DFT results

first intermediate in the aqueous cleavage of the Si-Si bond of Si(SiH3)F2-SiH3 (a cluster model of silicon) by HF, 6 further explicit waters, etchant at 1 mol/L, associative path; at this point: adduct / ωB97M-V/SMD//B3LYP-D4 / WBI of the Si–Si bond to the leaving group: 0.93 / IAO net charge q(Si) of the central atom: 1.19 e / IAO-derived partial atomic charge on the Si being displaced: 0.33 e
the second transition state in the aqueous cleavage of the Si-Si bond of Si(OH)3-SiH3 (a cluster model of silicon) by F⁻, 1 further explicit water, etchant at 1 mol/L, associative path; at this point: Si-Si breaks and H transfer / ωB97M-V/SMD//B3LYP-D4 / WBI of the Si–Si bond to the leaving group: 0.20 / IAO net charge q(Si) of the central atom: 1.93 e / IAO-derived partial atomic charge on the Si being displaced: -0.28 e
first transition state in the aqueous cleavage of the Si-Si bond of SiF-Si under the dimer of a nine-atom cage cut from Si(100) and capped with H (a cluster model of silicon) by OH⁻, 3 further explicit waters, etchant at 1 mol/L, associative path; at this point: Si-O forms and H transfer / ωB97M-V/SMD//B3LYP-D4 / WBI of the Si–Si bond to the leaving group: 0.96 / IAO net charge q(Si) of the central atom: 0.63 e / IAO-derived partial atomic charge on the Si being displaced: 0.21 e / Si-O Wiberg bond order (forming bond): 0.05
intermediate in the aqueous oxidation of the Si-Si bond of SiH(OH)2-SiH3 (a cluster model of silicon) by peracetic acid, 3 further explicit waters, etchant at 1 mol/L, multistep oxidation; at this point: adduct / ωB97M-V/SMD//B3LYP-D4 / WBI of the Si–Si bond to the leaving group: 0.81 / IAO net charge q(Si) of the central atom: 1.28 e / IAO-derived partial atomic charge on the Si being displaced: 0.29 e
the second intermediate in the aqueous cleavage of the Si-Si bond of SiH(OSiH3)(SiH3)-SiH3 (a cluster model of silicon's native oxide) by water, 3 further explicit waters, in pure water, associative path; at this point: adduct / ωB97M-V/SMD//B3LYP-D4 / WBI of the Si–Si bond to the leaving group: 0.94 / IAO net charge q(Si) of the central atom: 0.71 e / IAO-derived partial atomic charge on the Si being displaced: 0.31 e
first intermediate in the aqueous cleavage of the Si-Si bond of SiH2(OH)-SiH2OH (a cluster model of silicon) by water, 3 further explicit waters, in pure water, associative path; at this point: adduct / ωB97M-V/SMD//B3LYP-D4 / WBI of the Si–Si bond to the leaving group: 0.90 / IAO net charge q(Si) of the central atom: 0.89 e / IAO-derived partial atomic charge on the Si being displaced: 0.73 e
first transition state in the aqueous cleavage of the Si-Si bond of SiH2(OH)-Si(OH)3 (a cluster model of silicon) by water, 3 further explicit waters, in pure water, associative path; at this point: Si-O forms and H transfer / ωB97M-V/SMD//B3LYP-D4 / WBI of the Si–Si bond to the leaving group: 0.86 / IAO net charge q(Si) of the central atom: 0.81 e / IAO-derived partial atomic charge on the Si being displaced: 1.45 e / Si-O Wiberg bond order (forming bond): 0.52
the second transition state in the aqueous oxidation of the Si-Si bond of Si(OH)2F-SiH3 (a cluster model of silicon) by HO2⁻, 3 further explicit waters, etchant at 1 mol/L, multistep oxidation; at this point: Si-O forms, Si-Si breaks, O-O breaks and H transfer / ωB97M-V/SMD//B3LYP-D4 / WBI of the Si–Si bond to the leaving group: 0.62 / IAO net charge q(Si) of the central atom: 1.67 e / IAO-derived partial atomic charge on the Si being displaced: 0.30 e
second transition state in the aqueous cleavage of the Si-Si bond of SiH2(OH)-SiH2SiH3 (a cluster model of silicon) by OH⁻, 3 further explicit waters, etchant at 1 mol/L, associative path; at this point: Si-Si breaks / ωB97M-V/SMD//B3LYP-D4 / WBI of the Si–Si bond to the leaving group: 0.42 / IAO net charge q(Si) of the central atom: 1.22 e / IAO-derived partial atomic charge on the Si being displaced: -0.23 e
second transition state in the aqueous cleavage of the Si-Si bond of SiF3-SiH3 (a cluster model of silicon) by HF2⁻, 3 further explicit waters, etchant at 1 mol/L, associative path; at this point: Si-F forms and H transfer / ωB97M-V/SMD//B3LYP-D4 / WBI of the Si–Si bond to the leaving group: 0.87 / IAO net charge q(Si) of the central atom: 1.68 e / IAO-derived partial atomic charge on the Si being displaced: 0.26 e / Si-F Wiberg bond order (forming bond): 0.15
first intermediate in the aqueous cleavage of the Si-Si bond of SiH(OH)-SiH2 in the ring SiH(OH)(SiH2)4 (a cluster model of amorphous silicon) by F⁻, 3 further explicit waters, etchant at 1 mol/L, associative path; at this point: adduct / ωB97M-V/SMD//B3LYP-D4 / WBI of the Si–Si bond to the leaving group: 0.94 / IAO net charge q(Si) of the central atom: 0.77 e / IAO-derived partial atomic charge on the Si being displaced: 0.18 e / Si-F Wiberg bond order (new bond): 0.31
first transition state in the aqueous cleavage of the Si-Si bond of SiHF-Si on an edge of a ten-atom cage cut from silicon and capped with H, as on a (100) face (a cluster model of silicon) by HF, 3 further explicit waters, etchant at 1 mol/L, associative path; at this point: Si-F forms and H transfer / ωB97M-V/SMD//B3LYP-D4 / WBI of the Si–Si bond to the leaving group: 0.96 / IAO net charge q(Si) of the central atom: 0.78 e / IAO-derived partial atomic charge on the Si being displaced: 0.01 e / Si-F Wiberg bond order (forming bond): 0.16